r2SCAN on HSE06 geometries gives a Co substitutional in diamond (carbon) (charge -1, spin 1, about C3v symmetry, nucleus: Co with 4 C at 1.76 Å, part of the defect and with the most spin) (remark: not checked against measurements) a C_Q(⁵⁹Co) of 193 MHz.